How well do first-principles methods describe BaYb2F8 (C2/m)?

Density: calculated: DFT (PBE) 6.76 g/cm³ | expt.: 6.99 g/cm³ (single crystal)